DFT results

formula  case  method  remark  result
CH$_3$CH$_2$OH* dissociation to CH$_3$CHOH* and H* on the PhEt-covered Mo(110) surface (1.7 PhEt/nm²)  1.75 nm² cell, PhEt: ethylbenzene  r2SCAN+rVV10//rev-vdW-DF2  the same calculation in rev-vdW-DF2 missed its lab check on clean surfaces' barriers; the search may have missed a lower arrangement of the layer; any barrier to entering the layer is left out  E$_{TS}$ relative to the gas-phase reactant -0.17 eV
SiI$_3$OCH(CH$_3$)$_2$* → CH$_3$CH(CH$_3$)O* + SiI$_3$* on the Si-terminated C49-TiSi$_2$(021) surface (a < c < b)  -  RPBE//rev-vdW-DF2  only an estimate, as no saddle converged; further bonds break past the saddle  E$_{TS}$ relative to the gas-phase reactant 1.04 eV
the reaction O2* → 2 O* on Ir(111) precovered with 1.9 (Cp) per nm²  1.61 nm² cell  RPBE//rev-vdW-DF2  the layer has a lower arrangement that the search missed; any barrier to entering the layer is left out  E$_{TS}$ relative to the gas-phase reactant -0.86 eV
cleavage of SiH$_3$CH$_3$* into SiH$_2$CH$_3$* + H* on a CoSi$_2$(111) slab terminated by Si and pre-covered by 3.6 CO per nm²  1.12 nm² of surface per periodic cell  r2SCAN+rVV10//rev-vdW-DF2  the same calculation in rev-vdW-DF2 missed its lab check on clean surfaces' barriers; any barrier to entering the layer is left out  E$_{TS}$ relative to the gas-phase reactant 0.16 eV
reaction N2H4* → 2 NH2* on Rh(111) precovered with 1.9 (MeCp) per nm²  1.57 nm² of surface per periodic cell  rev-vdW-DF2  this method missed its lab check on clean surfaces' barriers; any barrier to entering the layer is left out  E$_{TS}$ relative to the gas-phase reactant -0.77 eV
reaction SiH3CH3* → CH3* + SiH3* on Si-terminated Mo3Si(110) precovered with 7.4 CH3 per nm²  1.35 nm² of surface per periodic cell  r2SCAN+rVV10//rev-vdW-DF2  the same calculation in rev-vdW-DF2 missed its lab check on clean surfaces' barriers; the layer has a lower arrangement that the search missed; the layer rearranges into a higher form than its reference, and a lower one may exist  E$_{TS}$ relative to the gas-phase reactant 0.44 eV; ΔE$_a$,app (covered − clean), with gas-phase reference states 1.10 eV
SiH$_3$N(CH$_3$)$_2$(ads) → SiH$_2$N(CH$_3$)$_2$(ads) + H(ads) on TaSi$_2$(10$\bar{1}$2) (Si termination, F precoverage 15.7 nm⁻²)  1.53 nm² of surface per periodic cell  optB88-vdW//rev-vdW-DF2  the same calculation in rev-vdW-DF2 missed its lab check on clean surfaces' barriers; the layer has a lower arrangement that the search missed; the barrier may be too high, as the path starts above the reactants' lowest state; the surface itself rearranges; counts from the reactant's rearranged layer; the top may be too high, as its layer is in a higher form than the reactant's; the search may have missed a lower arrangement of the layer; may include a further rebuilding of the surface; any barrier to entering the layer is left out  E$_{TS}$ relative to the gas-phase reactant 0.01 eV
reaction Ru(cymene)(tmm)* → Ru(CH2C(CH)CH2)(cymene)* + H* on Ru(0001) precovered with 7.5 NH per nm²  1.59 nm² cell, cymene: p-cymene, tmm: trimethylenemethane  rev-vdW-DF2  this method missed its lab check on clean surfaces' barriers; the layer has a lower arrangement that the search missed; any barrier to entering the layer is left out  E$_{TS}$ relative to the gas-phase reactant -0.10 eV
the reaction SiH3CH3* → CH3* + SiH3* on Si-terminated NiSi2(111) precovered with 5.2 CH2CHCH2 per nm²  1.15 nm² cell  r2SCAN+rVV10//rev-vdW-DF2  the same calculation in rev-vdW-DF2 missed its lab check on clean surfaces' barriers; the layer has a lower arrangement that the search missed; the barrier may be too high, as the path starts above the reactants' lowest state; the layer rearranges into a higher form than its reference, and a lower one may exist; the search may have missed a lower arrangement of the layer  E$_{TS}$ relative to the gas-phase reactant 2.94 eV
the reaction SiHCl3* → SiHCl2* + Cl* on Si-terminated tetragonal MoSi2(112) precovered with 6.5 Br per nm²  1.24 nm² cell  RPBE//rev-vdW-DF2  the layer has a lower arrangement that the search missed; the barrier may be too high, as the path starts above the reactants' lowest state; the surface itself rearranges; counts from the reactant's rearranged layer; the top may be too high, as its layer is in a higher form than the reactant's  E$_{TS}$ relative to the gas-phase reactant 3.80 eV
the reaction Ni(dmap)2* → Ni(CH3N(CH3)CH2C(CH3)O)(dmap)* + H* on Ni/Si-terminated NiSi(111) precovered with 2.6 N(CH3)2 per nm²  1.54 nm² cell, dmap: 1-dimethylamino-2-propoxide  optB88-vdW//rev-vdW-DF2  the same calculation in rev-vdW-DF2 missed its lab check on clean surfaces' barriers; the layer rearranges into a higher form than its reference, and a lower one may exist; a lower path, on which other bonds change too, may exist; any barrier to entering the layer is left out  E$_{TS}$ relative to the gas-phase reactant -0.75 eV
reaction Ru(acac)2(CO)2* → Ru(acac)(CO)2* + acac* on Al-terminated RuAl(100) precovered with 4.3 C2H5 per nm²  1.61 nm² cell, acac: acetylacetonate  rev-vdW-DF2  this method missed its lab check on clean surfaces' barriers; any barrier to entering the layer is left out; only an estimate, as no saddle converged  E$_{TS}$ relative to the gas-phase reactant -0.99 eV
reaction NiCp(NO)* → Ni(NO)* + (Cp)* on Ni-terminated δ-Ni2Si(100) (axes b < a < c) precovered with 7.6 H per nm²  1.05 nm² of surface per periodic cell  r2SCAN+rVV10//rev-vdW-DF2  the same calculation in rev-vdW-DF2 missed its lab check on clean surfaces' barriers; the barrier may be too high, as the path starts above the reactants' lowest state; the layer rearranges into a higher form than its reference, and a lower one may exist  E$_{TS}$ relative to the gas-phase reactant -1.20 eV
decomposition of AlCl3* to AlCl2* + Cl* over Al/Ni-terminated NiAl(110) in the presence of coadsorbed CH2CHCH2 (3.2 nm⁻²)  periodic surface cell of 0.94 square nanometres  optB88-vdW//rev-vdW-DF2  the same calculation in rev-vdW-DF2 missed its lab check on clean surfaces' barriers; the surface itself rearranges; any barrier to entering the layer is left out  E$_{TS}$ relative to the gas-phase reactant -1.36 eV